{"compound": "amorphous In2O3", "system": "O atom (of a hydroxyl; neighbours In at 2.14 Å (which has 5 O), In at 2.25 Å (6 O); H at 0.989 Å; 0.99 Å from the defect) at interstitial H (charge +1; as a hydroxyl; nearest metals In at 2.7 Å, In at 2.7 Å, In at 2.8 Å, In at 3.1 Å and In at 3.3 Å), 1 eV broadening, energy scale calibrated to ZnO's measured peak", "method": "r2SCAN with a full core hole", "remark": "such values missed their lab check; a learned potential made the glass; includes a lasting rearrangement of the glass", "onset of the O K-edge absorption (where the cross-section reaches 0.25 Mb) [eV]": 532.65, "centroid of the O K-edge absorption (over 528 to 548 eV) [eV]": 538.93, "peak energy of the O K-edge absorption (1st of 2 peaks) [eV]": 534.8, "peak energy of the O K-edge absorption (2nd of 2 peaks) [eV]": 537.5}
{"compound": "amorphous InGaZnO_x (In/Ga/Zn molar ratio 10/1/1)", "system": "O atom (neighbours In at 2.08 Å (which has 5 O), In at 2.17 Å (5 O), In at 2.31 Å (6 O), In at 2.42 Å (6 O); 2.47 Å from the defect) at an O vacancy (charge +2; the missing O was bonded to 4 In; nearest metals In at 2.3 Å, In at 2.4 Å, In at 2.4 Å, In at 2.8 Å and In at 3.4 Å), broadening of 1 eV, energy axis shifted so the ZnO peak matches experiment", "method": "r2SCAN with half a core hole", "remark": "such values missed their lab check; a learned potential made the glass", "onset of the O K-edge absorption (where the cross-section reaches 0.25 Mb) [eV]": 530.19, "centroid of the O K-edge absorption (over 528 to 548 eV) [eV]": 538.31, "peak energy of the O K-edge absorption (1st of 4 peaks) [eV]": 533.7, "peak energy of the O K-edge absorption (2nd of 4 peaks) [eV]": 538.4, "peak energy of the O K-edge absorption (3rd of 4 peaks) [eV]": 541.7, "peak energy of the O K-edge absorption (4th of 4 peaks) [eV]": 546.7}